Simulation summary

formula  symmetry  system  method  remark  result
Cs3Au2I (cesium gold iodide)  Immm  -  PET-OMat-S (machine-learned potential)  without LO-TO splitting  highest optical phonon frequency at Γ 70 cm^-1
Au2ZnSiSe2Te2  C2  -  PBEsol+D3  doubtful  hole effective mass (harmonic mean over directions) 0.683 m₀
La2MgZnN (lanthanum magnesium zinc nitride)  P4/mmm  pressurized to 3 GPa  DFT (PBEsol)  -  relative volume change -3.798 %
TaNbCo4B4 (tantalum niobium cobalt boride)  Cmmm  -  r²SCAN+rVV10  -  density of states N(E) averaged over approximately E_F ± 0.4 eV 0.523 states/eV per atom